Simulation summary

thallium indium sulfide-III, biaxially strained by +2% in the (11-20) plane by DFT (PBEsol) -> strain normal to the (11-20) plane -1.525 %
Rb5CuSe3 [No. 189], biaxially strained by +3% in the (11-20) plane by DFT (PBE) -> strain normal to the (11-20) plane -2.515 %